SnSi7 (Cmm2), Cu_i× center, 24 atoms/cell by PBEsol → largest shift of a host atom 0.335 Å
half-Heusler ZnLiN, N_i× center, 48 atoms/cell by PBE → largest shift of a host atom 0.716 Å
Ga2TeSe (P3m1), neutral Cu interstitial, 48-atom cell by PBE+D3(BJ) → largest shift of a host atom 0.178 Å
Zr3HfO8 (Pmm2), Cu_i× center, 24 atoms/cell by PBE → largest shift of a host atom 0.275 Å
ScNbH2 (Pmmm), neutral H interstitial, 32-atom cell by PBE → largest shift of a host atom 0.078 Å
Al5Sb4Bi (I-4m2), Al_i× center, 50 atoms/cell by PBE → largest shift of a host atom 0.075 Å
WNbSe4 (P-6m2), Cu_i× center, 24-atom simulation cell, -2.4% equibiaxial strain parallel to (0001) by PBE+D3(BJ) → largest shift of a host atom 0.236 Å
Co6NbTa (P-6m2), O_i× center, 24 atoms/cell by r2SCAN → largest shift of a host atom 0.280 Å
In3AsSb2 (Imm2), In_i× center, -0.75% biaxial strain in the (100) plane (cubic {110}), 30-atom supercell by PBEsol → largest shift of a host atom 0.317 Å
BN (Cmc21), H_i× center, 32-atom simulation cell, +1.6% equibiaxial strain parallel to (11-20) by PBEsol → largest shift of a host atom 0.396 Å
SnHfS4 (Imma), H_i× center, 24 atoms/cell by r2SCAN → largest shift of a host atom 0.203 Å
Ca3SiO (Imma), neutral O interstitial, 30-atom cell by PBEsol → largest shift of a host atom 0.615 Å